DFT results

When GaSiAsTe [P3m1] (no spin) is calculated with r2SCAN, the mass density is 4.51 g/cm3 and the cohesive energy is 3.36 eV per atom. We ran r2SCAN on Li2TcI6 [P-31m] and found that its mass density is 4.99 g/cm3 and its cohesive energy is 2.55 eV per atom. When BiSnF5 [P21] is calculated with r2SCAN+rVV10, the mass density is 6.50 g/cm3, the formation energy with respect to competing phases is 47 meV per atom and the cohesive energy is 4.02 eV per atom. When MnCuZnP2 [P2/m] is calculated with r2SCAN+rVV10, the mass density is 5.34 g/cm3, the formation energy with respect to competing phases is 111 meV per atom, the cohesive energy is 3.52 eV per atom and the density of states at the Fermi energy is 0.32 per eV per atom. When Sr2Zn2SiN4 [P21/c] is calculated with r2SCAN, the mass density is 4.04 g/cm3, the formation energy with respect to competing phases is 136 meV per atom and the cohesive energy is 4.10 eV per atom. When Nd2NiPtO6 [P21/c] is calculated with r2SCAN, the mass density is 8.74 g/cm3 and the formation energy with respect to competing phases is -17 meV per atom. When CuMnOSe [P4/nmm] is calculated with r2SCAN+rVV10, the mass density is 5.21 g/cm3, the formation energy with respect to competing phases is 82 meV per atom, the cohesive energy is 4.33 eV per atom and the density of states at the Fermi energy is 0.38 per eV per atom. We ran r2SCAN+rVV10 on TlAs [F-43m] and found that its mass density is 7.67 g/cm3, its formation energy with respect to competing phases is 112 meV per atom, its cohesive energy is 2.61 eV per atom and its density of states at the Fermi energy is 0.02 per eV per atom.